DFT results

| Compound | Symmetry | Functional | ⟨U_p⟩ (ACBN0, most electronegative anion) [eV] |
|---|---|---|---|
| Be1 Cs2 O2 | P2₁/c | PBEsol with ACBN0's U's | 6.8 |